Calculated properties

Q: What does r2SCAN with HSE06 band edges give for Mn_Ti in rhombohedral BaTiO3 (at the chemical-potential limit giving the lowest formation energy, Δμ(Mn) = -0.92 eV, Δμ(Ti) = -4.63 eV (elemental references)) (remark: not converged with the cell's size; not checked against measurements)?
A: The formation energy E_f of the defect with charge +3 for a Fermi level at the top of the valence band is -1.42 eV.

Q: What does HSE06-D3//r2SCAN+rVV10 give for pyridine adsorbed on hydroxylated α-Al2O3(0001), with 5.1 terminal OH and 5.1 bridging OH per nm² (molecular adsorption, coverage 0.73 nm⁻²) (remark: not checked against measurements; a bond of the surface opens)?
A: The adsorption energy (negative if bound) is -1.41 eV.

Task: estimate the rev-vdW-DF2 result for C(ads) on CoAl(110) with Al/Co termination and 3.3 I(ads) per nm² already present (slab cell with a surface area of 0.91 nm²).
Answer: q_Bader(ads) -1.63 e, adsorption-induced work function change -0.09 eV and upper end of the adsorbate's harmonic vibrational spectrum 852 cm⁻¹

Task: estimate the LAK with a full core hole on r2SCAN geometries result for an O atom (neighbours Ga at 1.84 Å (which has 4 O), Ga at 1.88 Å (4 O), Ga at 1.97 Å (3 O); 3.52 Å from the defect) at an O vacancy (charge 0; the missing O was bonded to 1 Ga and 3 Zn; nearest metals Ga at 1.6 Å, Zn at 1.7 Å, Zn at 2.6 Å, Zn at 2.8 Å and Ga at 3.2 Å) in gallium zinc oxide (amorphous, 1 Ga per 5 Zn) (remark: such values missed their lab check; a learned potential made the glass).
Answer: O K-edge XANES onset shift (same atom, with defect minus without) -0.06 eV and O K-edge absorption centroid shift relative to the same atom without the defect 0.00 eV

Task: estimate the DD-PBE0 result for a single N-for-O substitution in an amorphous InGaZnO4 model obtained by cooling at 270 K ps⁻¹ (O site, d(O–Ga) = 1.87, 1.92 Å, d(O–In) = 2.18 Å and d(O–Zn) = 2.22 Å in the defect-free cell) (remark: a learned potential made the glass; not checked against measurements, and a related check on crystals missed; a single hole may be bound too weakly; one site in one model; may include the glass's own relaxation; includes a lasting rearrangement of the glass).
Answer: U_eff -0.37 eV

Q: What does r2SCAN-D4//ωB97X-D3(BJ) give for the association complex formed by Ga(C2H5)F2 and Zn(C2H5)2 in the gas phase before they exchange ligands to yield Ga(C2H5)2F and Zn(C2H5)F (singlet state) (remark: not checked against measurements)?
A: The enthalpy relative to the separated reactants at 298 K is -51.3 kJ mol⁻¹.

Q: What does r2SCAN molecular dynamics give for one impact of a neutral 25 eV Ar atom on bare Si(100)-p(2×2) surface with asymmetric dimers (polar angle 75° from the surface normal, flight line 1.56 Å from Si at the top and 1.55 Å from Si 0.7 Å down from the top, slab temperature 0 K, depth = distance below the highest host atom, negative if above) (remark: one trajectory, not a mean)?
A: The kinetic energy carried by the projectile 36.7 fs into the trajectory is 24.63 eV, the kinetic energy carried by the projectile 42.7 fs into the trajectory is 23.56 eV, the kinetic energy carried by the projectile 52.7 fs into the trajectory is 21.10 eV, the kinetic energy carried by the projectile 74.8 fs into the trajectory is 20.75 eV, the kinetic energy carried by the projectile 108.2 fs into the trajectory is 19.63 eV and the kinetic energy carried by the projectile 141.3 fs into the trajectory is 20.07 eV.

Q: What does HSE06 hybrid DFT give for Sn replacing Ga near the interface of an amorphous HfO2 layer on amorphous InGa3Zn2O8 (site in the amorphous InGa3Zn2O8 film, 0.4 Å off interface 2, CN = 4 (O)) (remark: one site in one model; one charge is only metastable; the glass itself may hold the carrier; not converged with the cell's size; this method missed its lab check)?
A: The unrelaxed trap level (-1 → 0, initial-state geometry) above the valence band top of amorphous InGa3Zn2O8 is 1.65 eV, the E_relax after vertical transition (-1 → 0) is 1.25 eV and the ΔQ (0/-1) is 3.9 amu^½ Å.

Task: estimate the HSE06 hybrid DFT result for Re_Ga in β-Ga2O3 (C2/m, no. 12) (+1 charge state, spin-3/2, at the Ga site with 6 O neighbors at an average distance of 2.00 Å, near-Cs symmetry).
Answer: combined contribution of all gallium atoms to the net spin magnetisation 0.07 electrons, combined contribution of all oxygen atoms to the net spin magnetisation 0.61 electrons and combined contribution of all rhenium atoms to the net spin magnetisation 2.31 electrons

Task: estimate the r2SCAN+rVV10 on rev-vdW-DF2 geometries result for an ordered monolayer of the amine C4H11N (R-NH2 → RNH2*, R = butyl) on bare Al(111) substrate (3.63 × 10¹⁴ molecules/cm², 1 per cell) (remark: this kind of calculation missed its lab check; such changes were mostly too negative; a thicker slab binds a little more weakly).
Answer: WF shift vs. uncoated substrate -2.53 eV

Q: What does rev-vdW-DF2 give for CH3CH2OH adsorbed on Ru(0001) precovered with 1.3 dmbd per nm² (1.59 nm² cell, dmbd: 2,3-dimethylbutadiene)?
A: The closest O(ads)–Ru(surf) contact is 2.34 Å, the longest intra-adsorbate C-H bond length is 1.11 Å, the intramolecular C–C bond length of the adsorbed species is 1.51 Å, the d_C–O of the adsorbed species is 1.46 Å and the d_O–H of the adsorbed species is 0.99 Å.

Task: estimate the HISS result for Os_Cd in zinc-blende CdTe (F-43m, no. 216) (overall spin moment 2 μB when the defect charge is 0, 3 μB when it is -1) (remark: the spin is unsure; a lower electronic state was found; such values missed their lab check).
Answer: full width at half maximum of the emission band at 0 K for electron capture at charge 0 0.12 eV and luminescence band width at 0 K for capture of a hole by the defect with charge -1 0.11 eV

Q: What does binary-encounter-Bethe (BEB) theory on G0W0 levels//ωB97X-D3(BJ) give for gaseous GaCl(NMe2)2 (name: chlorobis(dimethylamido)gallium) (remark: not checked against measurements)?
A: The total ionisation cross section σ_ion for 10 eV electrons is 0.406 Å², the total ionisation cross section σ_ion for 12 eV electrons is 1.15 Å², the total ionisation cross section σ_ion for 15 eV electrons is 3.45 Å², the total ionisation cross section σ_ion for 20 eV electrons is 8.56 Å², the total ionisation cross section σ_ion for 30 eV electrons is 15.9 Å² and the total ionisation cross section σ_ion for 50 eV electrons is 21.9 Å².

Q: What does r2SCAN+rVV10 on rev-vdW-DF2 geometries give for an ordered monolayer of the sulfonic acid C10H5F17O3S (R-SO3H → RSO3* + H*, R = 1H,1H,2H,2H-perfluorodecyl, H* on a surface anion) on bare anatase TiO2(101) (2.58 molecules per nm², 1 per cell) (remark: not checked against measurements)?
A: The grafting energy per molecule from the vapour onto the ungrafted surface (favourable when negative) is -2.85 eV.

Task: estimate the HSE06 on r2SCAN geometries result for an O atom (bonded to 1 In and 3 Zn at 1.92 to 2.10 Å) in amorphous In-Ga-Zn-O (In:Ga:Zn = 1:3:6) (quenched, defect-free, sample ID 6) (remark: such values missed their lab check; a learned potential made the glass).
Answer: NQCC C_Q for ¹⁷O 2.91 MHz

Q: What does ωB97M-V//r2SCAN+rVV10 give for the reaction Sn(PEt3)* + PEt3(g) → Sn(PEt3)2* at a top Sn atom (originally bonded to 6 F) on SnF4(001) (1.65 nm² slab cell) (remark: not checked against measurements; a state may be metastable)?
A: The reaction energy of the ligand's uptake is 0.39 eV.

Task: estimate the r2SCAN meta-GGA result for Si-site vanadium adjacent to H in an interstitial position in 4H-SiC (P63mc, no. 186) (quasi-cubic Si site, spin moment 1 μB in charge state -1 and 2 μB in charge state -2) (remark: such barriers missed their lab check, and real ones can be far lower).
Answer: electron capture barrier Eb (classical, CCD, initial charge state q = -1) 0.00 eV and Eb (Marcus), electron capture, q = -1 0.00 eV

Task: estimate the HSE06 hybrid DFT result for Pt_Ga in cubic GaP (charge -2, spin 1/2, about Cs symmetry, nucleus: Pt with 4 P at 2.32 to 2.33 Å, part of the defect and with the most spin) (remark: transition-metal guests' couplings missed their lab check; the orbital term is left out, and may be large).
Answer: axial hyperfine parameter b for platinum-195 (defined by A∥ = a + 2b) 270 MHz

Q: What does r2SCAN-D4/SMD//B3LYP-D4 give for Al–O bond cleavage in Al(OH)2(H2O)-OAl(OH)2(H2O) (a cluster model of Al2O3) by Cl⁻ in aqueous solution (3 additional explicit H₂O, etchant at 1 mol L⁻¹, path starting with binding of the new group at the metal center) (remark: this method missed its lab check; includes the metal's uptake of water; the metal may hold too few waters; forms with a further bridge, which can be much lower, were left out)?
A: The relative Gibbs energy ΔG of the intermediate (bond uncleaved, incoming non-water group bound to the metal, 25 °C, separated reactants as zero) is -5.2 kJ mol⁻¹ and the G(product complex) − G(separated reactants) at 25 °C is 3.0 kJ mol⁻¹.

Task: estimate the r2SCAN+rVV10 result for Ca and Nb co-doped wurtzite GaN (8.33% and 4.17% of cation sites, respectively) (fully relaxed, single Ga42Ca4Nb2N48 SQS).
Answer: effective coordination number around N 3.8 and mean N bond length 1.958 Å

Q: What does RPBE-D3//r2SCAN+rVV10 give for AlMe2(OiPr) adsorbed on GaN(0001), with OH on three in four of the top Ga atoms and H2O on the rest (coverage 0.95 per nm², reacted: AlC5H14O (with H from the surface, on O)) (remark: not checked against measurements; the slab has an unscreened polarization field; counts from the monomer, though the vapour can be largely dimers; the surface is metastable, as it has a lower form; other products may be lower)?
A: The reactive adsorption energy from the gas (negative if exothermic) is -1.83 eV.

Task: estimate the binary-encounter-Bethe (BEB) theory on G0W0 levels//ωB97X-D3(BJ) result for gaseous AlCl2(iPr-amd) (name: dichloro(N,N'-diisopropylacetamidinato)aluminium) (remark: not checked against measurements).
Answer: total ionisation cross section σ_ion for 70 eV electrons 35.7 Å², total ionisation cross section σ_ion for 100 eV electrons 34.6 Å², total ionisation cross section σ_ion for 200 eV electrons 27.1 Å², total ionisation cross section σ_ion for 500 eV electrons 15.7 Å² and total ionisation cross section σ_ion for 1000 eV electrons 9.48 Å²

Task: estimate the r2SCAN+rVV10 result for monoclinic (P21/c) Hf0.5Zr0.5O2 with Ga on 3.12% of the cation sites and P on 3.12% of the cation sites (stress-free, one quasi-random Hf15Zr15GaPO64 cell) (remark: not checked against measurements).
Answer: energy difference from the polar Pca2_1 phase, E − E(Pca2_1) -42.9 meV per formula unit

Task: estimate the PBEsol on rescaled r2SCAN geometries result for a free-standing 1.5 nm thick (100) film of Nb3Al (Pm-3n) (11 atomic layers, both faces Al/Nb-terminated) (remark: functionals differ widely on its moments).
Answer: g(EF), electronic density of states per atom at the Fermi level 1.31 states/(eV atom)